Computed values

- amorphous InGaZnO4 of low density (5.53 g/cm³), O atom (bonded to 1 In, 1 Ga and 1 Zn; 2.98 Å from the defect) at an O vacancy holding one H (charge -1; as H on metal; the missing O was bonded to 2 In, 1 Ga and 1 Zn; nearest metals Zn at 1.9 Å, Ga at 2.0 Å, In at 2.6 Å, In at 2.8 Å and Ga at 3.2 Å): r²SCAN (remark: such values missed their lab check; a learned potential made the glass; metals trap two of the electrons, and in HSE06 such forms are almost never as stable as charge +1) ¹⁷O quadrupole coupling constant (C_Q) 5.51 MHz, asymmetry η_Q of the quadrupole coupling tensor 0.35